First-principles data

crystal & space group & case & method & electron work function [eV] \\
\hline
Mg4IrPdSi2 & P-6m2 & (10-11) surface, ending in Mg over Mg, MgSi and Ir & r2SCAN & 3.40 \\